{"formula": "ordered Ga0.8Al0.2As0.2P0.2Sb0.6", "sg": "P1, #1", "xc": "r2SCAN", "energy difference ΔE with respect to the P1 arrangement having 80% dissimilar-atom pairs [meV/atom]": 3.595}